Calculated properties

formula  system  functional  remark  result
ZnO:Be (P63mc, [Be] = 2.6×10²¹ cm⁻³, 6.25% of Zn sites)  ordered neutral dopants, r2SCAN lattice parameters of the pristine host, site symmetry 3m  DFT (r2SCAN)  not checked against measurements  mean radius R_1 of the first coordination shell of Be 1.740 Å; shortest bond length around Be 1.682 Å; longest Be nearest-neighbor bond length 1.760 Å; shift of Be away from its nominal lattice site 0.04 Å; ⟨d_NN⟩ of the replaced atom in the pure host 1.973 Å
beryllium-doped InAs (F-43m) with a dopant concentration of 5.6×10²⁰ atoms/cm³ (3.12% of the indium replaced)  neutral dopant in a periodic supercell, lattice parameters fixed at undoped r2SCAN+rVV10 values, -43m site symmetry  DFT (r2SCAN)  not checked against measurements  mean radius R_1 of the first coordination shell of Be 2.333 Å; shift of Be away from its nominal lattice site 0.00 Å; ⟨d_NN⟩ of the replaced atom in the pure host 2.634 Å